Calculated properties

- ferroelectric o-phase (Pca21) Hf0.5Zr0.5O2 (001) layer between two grounded Mo (110) contacts, 8 cation planes thick, ordered alloy, bcc Mo strained to fit the film, abrupt single-domain model, polarization counted from cubic fluorite, polarized from bottom to top, with one O vacancy between cation planes 6 and 7 from the bottom, on a site that is fourfold in the bulk, one per 79 Å², neutral cell: r2SCAN+rVV10 (remark: not checked against measurements) uncorrected E_vac relative to O2 at 0 K 6.29 eV, electron donation from the defect to the bottom electrode (BE) atoms by Bader partitioning 0.01, Bader electron transfer ΔN (defect → top-electrode atoms) -0.02